Simulation summary

formula & symmetry & method & remark & energy of mixing from NbRhPtZn and VRhPtZn in the I-4m2 structure [meV/atom] \\
\hline
NbVRh2Pt2Zn2 & C222 & AM05 & doubtful: it includes the strain energy of another functional's geometry & 6.434 \\